{"compound": "KInF2Cl2", "space_group": "P4/mmm", "method": "PET-MAD-S 1.6 (machine-learned potential)", "volume [Å³/atom]": 23.6}